| compound | case | theory | remark | result |
|---|---|---|---|---|
| α-cristobalite SiO<sub>2</sub>(101) surface with 4.9 single silanol groups per nm² | N atom (in Cl2H2NZr; bonded to 2 H and Zr; accepting an H bond from O) of the adsorbed product of the step O-ZrCl3* + NH3 → O-ZrCl2(NH2)* + HCl (earlier: ZrCl4 binds at O-H and loses Cl as HCl), coverage 0.61 × 10¹⁴ cm⁻² | r2SCAN ΔSCF on r2SCAN+rVV10 geometries | its lab check passed, but had no case like this; the product may have lower forms | N 1s XPS binding energy referred to the vacuum level of the surface before adsorption and calibrated to a single measured peak 403.85 eV |
| β-Si3N4(0001) with 6.0 Cl and 6.0 NH per nm² | surface N atom (bonded to 3 Si; 3.2 Å below the surface's top heavy atom; one of 12 alike) | HSE06 ΔSCF on r2SCAN+rVV10 geometries | its lab check passed, but had no case like this | N 1s binding energy (referenced to the vacuum level, calibrated to one measured line) 402.90 eV |